First-principles data

amorphous In-Ga-Zn oxide (In:Ga:Zn = 2:3:1), O atom (bonded to 2 In and 1 Ga; 2.82 Å from the defect) at interstitial H (charge -1; as a hydroxyl; nearest metals Ga at 2.3 Å, In at 2.8 Å, In at 2.8 Å, In at 2.9 Å and Ga at 2.9 Å) | HSE06 on r2SCAN geometries (remark: such values missed their lab check; a learned potential made the glass; metals trap two of the electrons, and in HSE06 such forms are almost never as stable as charge +1; includes a lasting rearrangement of the glass) | ¹⁷O NMR quadrupolar coupling parameter C_Q: 4.36 MHz
amorphous In-Zn-O with In:Zn = 1:5, O atom (bonded to 1 In and 3 Zn; 2.87 Å from the defect) at an O vacancy with one H 2.2 Å away (charge -1; as H on metal; the missing O was bonded to 4 Zn; the metals nearest to the vacant site are Zn at 1.6 Å, Zn at 1.6 Å, Zn at 1.9 Å, Zn at 2.3 Å and Zn at 3.4 Å) | r²SCAN (remark: such values missed their lab check; a learned potential made the glass; it may ionize in a larger cell; metals trap two of the electrons, and in HSE06 such forms are almost never as stable as charge +1) | ¹⁷O NMR quadrupolar coupling parameter C_Q: 2.99 MHz | η (EFG): 0.53
amorphous In-Ga oxide (In:Ga = 1:5), O atom (bonded to 3 Ga; 2.49 Å from the defect) at interstitial H (charge -1; as a hydroxyl; nearest metals Ga at 2.3 Å, Ga at 2.6 Å, In at 2.7 Å, Ga at 2.8 Å and Ga at 3.1 Å) | LAK on r2SCAN geometries (remark: such values missed their lab check; a learned potential made the glass; metals trap two of the electrons, and in HSE06 such forms are almost never as stable as charge +1; the sign means little, as η is near 1) | ¹⁷O NMR quadrupolar coupling parameter C_Q: 5.12 MHz
amorphous In-Zn-O with In:Zn = 1:3, O atom (bonded to 1 In and 3 Zn; 3.04 Å from the defect) at interstitial H (charge -1; as H on metal; nearest metals Zn at 1.6 Å, In at 1.9 Å, Zn at 2.4 Å, Zn at 3.1 Å and Zn at 3.4 Å) | r²SCAN (remark: such values missed their lab check; a learned potential made the glass; usually not the lowest form at this charge) | ¹⁷O NMR quadrupolar coupling parameter C_Q: -3.65 MHz | η (EFG): 0.38
amorphous In-Ga oxide (In:Ga = 1:2), O atom (bonded to 1 In and 2 Ga; 2.42 Å from the defect) at interstitial H (charge -1; as H on metal; nearest metals Ga at 1.6 Å, In at 2.5 Å, Ga at 2.7 Å, Ga at 2.8 Å and In at 3.5 Å) | LAK on r2SCAN geometries (remark: such values missed their lab check; a learned potential made the glass; usually not the lowest form at this charge; includes a lasting rearrangement of the glass) | ¹⁷O NMR quadrupolar coupling parameter C_Q: 6.21 MHz
amorphous In-Ga oxide (In:Ga = 3:1), O atom (bonded to 3 In; 2.82 Å from the defect) at an O vacancy (charge 0; the missing O was bonded to 4 In; nearest metals In at 1.8 Å, In at 2.0 Å, In at 2.4 Å, In at 2.6 Å and In at 3.3 Å) | LAK on r2SCAN geometries (remark: such values missed their lab check; a learned potential made the glass; it may ionize in a larger cell) | ¹⁷O NMR quadrupolar coupling parameter C_Q: 4.85 MHz
amorphous In-Zn-O with In:Zn = 1:2, O atom (bonded to 2 In and 2 Zn; 3.36 Å from the defect) at interstitial H (charge +1; as a hydroxyl; nearest metals Zn at 2.5 Å, Zn at 2.5 Å, Zn at 2.7 Å, Zn at 2.7 Å and In at 2.8 Å) | LAK on r2SCAN geometries (remark: such values missed their lab check; a learned potential made the glass) | ¹⁷O NMR quadrupolar coupling parameter C_Q: 3.37 MHz
amorphous InGaZnO_x (In/Ga/Zn molar ratio 1/1/2), O atom (bonded to 2 In and 2 Zn; 3.95 Å from the defect) at an O vacancy holding one H (charge -1; as H on metal; the missing O was bonded to 2 In and 2 Zn; nearest metals Zn at 1.7 Å, Zn at 2.0 Å, In at 2.1 Å, In at 2.1 Å and In at 3.1 Å) | r²SCAN (remark: such values missed their lab check; a learned potential made the glass; it may ionize in a larger cell; metals trap two of the electrons, and in HSE06 such forms are almost never as stable as charge +1; the sign means little, as η is near 1) | ¹⁷O NMR quadrupolar coupling parameter C_Q: 2.52 MHz | η (EFG): 0.94
amorphous InGaZnO_x (In/Ga/Zn molar ratio 1/2/1), O atom (bonded to 1 In and 2 Ga; 3.99 Å from the defect) at interstitial H (charge -1; as a hydroxyl; nearest metals Ga at 2.4 Å, Ga at 2.4 Å, In at 2.8 Å, Ga at 2.9 Å and Ga at 3.0 Å) | HSE06 on r2SCAN geometries (remark: such values missed their lab check; a learned potential made the glass; it may ionize in a larger cell; metals trap two of the electrons, and in HSE06 such forms are almost never as stable as charge +1; includes a lasting rearrangement of the glass) | ¹⁷O NMR quadrupolar coupling parameter C_Q: 5.33 MHz
amorphous InGaZnO_x (In/Ga/Zn molar ratio 4/1/1), O atom (bonded to 3 In and 1 Zn at 2.02 to 2.18 Å), quenched structure 5, no defects | HSE06 on r2SCAN geometries (remark: such values missed their lab check; a learned potential made the glass) | ¹⁷O NMR quadrupolar coupling parameter C_Q: -2.65 MHz
amorphous In-Ga-Zn oxide (In:Ga:Zn = 1:4:1), O atom (neighbours Ga at 1.90 Å (which has 4 O), Ga at 1.94 Å (5 O), Ga at 2.06 Å (5 O), Ga at 2.13 Å (5 O); 3.66 Å from the defect) at interstitial H (charge -1; as H on metal; nearest metals Ga at 1.6 Å, Ga at 1.6 Å, Ga at 2.5 Å, Ga at 3.1 Å and Ga at 3.3 Å) | r²SCAN (remark: such values missed their lab check; a learned potential made the glass; usually not the lowest form at this charge; includes a lasting rearrangement of the glass) | ¹⁷O NMR quadrupolar coupling parameter C_Q: 3.33 MHz | η (EFG): 0.62
amorphous In-Zn-O with In:Zn = 5:1, O atom (bonded to 4 In; 3.46 Å from the defect) at an O vacancy holding two H (charge +2; as one H on metal and a hydroxyl; the missing O was bonded to 2 In and 1 Zn; nearest metals Zn at 1.8 Å, In at 2.2 Å, In at 2.5 Å, In at 3.4 Å and In at 3.4 Å) | r²SCAN (remark: such values missed their lab check; a learned potential made the glass) | ¹⁷O NMR quadrupolar coupling parameter C_Q: -1.61 MHz | η (EFG): 0.70
amorphous Ga-Zn-O with Ga:Zn = 1:5, O atom (bonded to 4 Zn; 2.58 Å from the defect) at interstitial H (charge -1; as a hydroxyl; nearest metals Zn at 2.4 Å, Zn at 2.5 Å, Zn at 2.6 Å, Zn at 2.6 Å and Zn at 2.8 Å) | r²SCAN (remark: such values missed their lab check; a learned potential made the glass; it may ionize in a larger cell; metals trap two of the electrons, and in HSE06 such forms are almost never as stable as charge +1; includes a lasting rearrangement of the glass) | ¹⁷O NMR quadrupolar coupling parameter C_Q: 1.58 MHz | η (EFG): 0.14
amorphous Ga-Zn-O with Ga:Zn = 5:1, O atom (bonded to 2 Ga and 1 Zn; 3.01 Å from the defect) at an O vacancy (charge 0; the missing O was bonded to 3 Ga; nearest metals Ga at 1.5 Å, Ga at 1.6 Å, Ga at 2.1 Å, Ga at 3.6 Å and Ga at 3.7 Å) | r²SCAN (remark: such values missed their lab check; a learned potential made the glass) | ¹⁷O NMR quadrupolar coupling parameter C_Q: 5.60 MHz | η (EFG): 0.08
amorphous In-Zn-O with In:Zn = 2:1, O atom (bonded to 2 In and 2 Zn; to 3 In and 2 Zn without the defect; 2.98 Å from the defect) at an O vacancy (charge 0; the missing O was bonded to 3 In; nearest metals In at 1.7 Å, In at 2.3 Å, In at 2.5 Å, In at 3.0 Å and In at 3.2 Å) | HSE06 on r2SCAN geometries (remark: such values missed their lab check; a learned potential made the glass; the structure isn't a minimum in HSE06) | ¹⁷O NMR quadrupolar coupling parameter C_Q: 4.50 MHz
amorphous In-Zn-O with In:Zn = 1:1, O atom (of a hydroxyl; neighbours In at 2.07 Å (which has 5 O), In at 2.30 Å (6 O), In at 2.47 Å (6 O); H at 1.010 Å; 1.01 Å from the defect) at interstitial H (charge +1; as a hydroxyl; nearest metals In at 2.6 Å, Zn at 2.6 Å, In at 2.6 Å, In at 2.7 Å and In at 3.2 Å) | r²SCAN (remark: such values missed their lab check; a learned potential made the glass) | ¹⁷O NMR quadrupolar coupling parameter C_Q: 4.21 MHz | η (EFG): 0.56
amorphous InGaZnO_x (In/Ga/Zn molar ratio 1/1/4), O atom (bonded to 1 Ga and 3 Zn; 3.18 Å from the defect) at an O vacancy with one H 4.2 Å away (charge -1; as H on metal; the missing O was bonded to 1 In and 3 Zn; the metals nearest to the vacant site are Ga at 1.5 Å, In at 1.8 Å, Zn at 2.5 Å, Zn at 2.6 Å and Zn at 3.3 Å) | LAK on r2SCAN geometries (remark: such values missed their lab check; a learned potential made the glass; metals trap two of the electrons, and in HSE06 such forms are almost never as stable as charge +1) | ¹⁷O NMR quadrupolar coupling parameter C_Q: -2.50 MHz
non-crystalline InGaZnO4 formed by cooling at 3 kelvin per picosecond, O atom (bonded to 4 In at 2.10 to 2.27 Å), quenched structure 6, no defects | HSE06 on r2SCAN geometries (remark: such values missed their lab check; a learned potential made the glass) | ¹⁷O NMR quadrupolar coupling parameter C_Q: 1.02 MHz
amorphous In2O3 (a-In2O3), O atom (bonded to 3 In; 2.21 Å from the defect) at an O vacancy holding two H (charge +2; as one H on metal and a hydroxyl; the missing O was bonded to 3 In; nearest metals In at 2.2 Å, In at 2.3 Å, In at 2.4 Å, In at 3.2 Å and In at 3.2 Å) | LAK on r2SCAN geometries (remark: such values missed their lab check; a learned potential made the glass) | ¹⁷O NMR quadrupolar coupling parameter C_Q: 4.85 MHz
amorphous InGaZnO_x (In/Ga/Zn molar ratio 3/2/1), O atom (bonded to 2 Ga and 1 Zn at 1.86 to 1.99 Å), quenched structure 8, no defects | r²SCAN (remark: such values missed their lab check; a learned potential made the glass) | ¹⁷O NMR quadrupolar coupling parameter C_Q: 5.60 MHz | η (EFG): 0.67
amorphous InGaZnO_x (In/Ga/Zn molar ratio 3/1/2), O atom (bonded to 1 In, 1 Ga and 1 Zn; 3.03 Å from the defect) at an O vacancy with one H 2.3 Å away (charge -1; as H on metal; the missing O was bonded to 3 In and 1 Ga; the metals nearest to the vacant site are Ga at 1.8 Å, In at 2.1 Å, In at 2.3 Å, In at 2.7 Å and Zn at 3.0 Å) | HSE06 on r2SCAN geometries (remark: such values missed their lab check; a learned potential made the glass; the structure isn't a minimum in HSE06; it may ionize in a larger cell; metals trap two of the electrons, and in HSE06 such forms are almost never as stable as charge +1) | ¹⁷O NMR quadrupolar coupling parameter C_Q: 5.20 MHz
amorphous In-Ga-O with In:Ga = 2:1, O atom (bonded to 4 In; 3.87 Å from the defect) at interstitial H (charge -1; as a hydroxyl; nearest metals In at 2.8 Å, In at 2.8 Å, In at 3.0 Å, In at 3.0 Å and In at 3.2 Å) | HSE06 on r2SCAN geometries (remark: such values missed their lab check; a learned potential made the glass; metals trap two of the electrons, and in HSE06 such forms are almost never as stable as charge +1; includes a lasting rearrangement of the glass) | ¹⁷O NMR quadrupolar coupling parameter C_Q: 1.51 MHz
amorphous Ga-Zn oxide (Ga:Zn = 1:1), O atom (bonded to 2 Ga and 1 Zn; 2.92 Å from the defect) at an O vacancy holding one H (charge +1; as H on metal; the missing O was bonded to 2 Ga and 1 Zn; nearest metals Ga at 1.8 Å, Zn at 2.0 Å, Ga at 2.8 Å, Ga at 3.5 Å and Ga at 3.6 Å) | HSE06 on r2SCAN geometries (remark: such values missed their lab check; a learned potential made the glass) | ¹⁷O NMR quadrupolar coupling parameter C_Q: 5.93 MHz
amorphous InGaZnO_x (In/Ga/Zn molar ratio 2/1/3), O atom (bonded to 1 In and 2 Zn; to 1 In and 3 Zn without the defect; 2.04 Å from the defect) at an O vacancy (charge +2; the missing O was bonded to 2 In and 2 Zn; nearest metals Zn at 2.1 Å, In at 2.3 Å, In at 2.3 Å, Zn at 2.4 Å and Zn at 3.5 Å) | HSE06 on r2SCAN geometries (remark: such values missed their lab check; a learned potential made the glass) | ¹⁷O NMR quadrupolar coupling parameter C_Q: 2.30 MHz